Calculated properties

## MgRh₆P₄ (space group P6̄m2, hexagonal)
r²SCAN results
shear modulus: 58 GPa
E: 160 GPa

## In2TeS (space group Pmn21)
r2SCAN+rVV10 results
shear modulus: 17.8 GPa
E: 44.2 GPa

## KBr₂Cl (space group P2₁3, cubic)
r²SCAN results
shear modulus: 3 GPa
E: 8 GPa

## TiTa₂Ge₂ (space group P4/mbm, tetragonal), no spin
r²SCAN results
shear modulus: 111 GPa
E: 278 GPa

## Sr4Be3Si5 (space group P-6m2), no spin
r²SCAN results
shear modulus: 55 GPa
E: 128 GPa

## SrCo₂As₂ (space group I4/mmm, tetragonal)
r²SCAN results
shear modulus: 40 GPa
E: 102 GPa

## LaNi₄Pt (space group Cmmm, orthorhombic)
r²SCAN results
shear modulus: 68 GPa
E: 178 GPa

## K₂Ag₄Se₃ (space group C2/m, monoclinic)
r2SCAN+rVV10 results
shear modulus: 14 GPa
E: 37 GPa

## SrZnAsF (space group P4/nmm, tetragonal)
r²SCAN results
shear modulus: 34.4 GPa
E: 87 GPa

## Th₃O₄NH (space group I4̄m2, tetragonal)
r²SCAN results
shear modulus: 89 GPa
E: 228 GPa

## Rb2Ba3O3F2 (space group I4/mmm)
r²SCAN results
shear modulus: 24 GPa
E: 63 GPa

## RbPbVO4 (space group P-1), no spin
r²SCAN results
shear modulus: 7 GPa
E: 18 GPa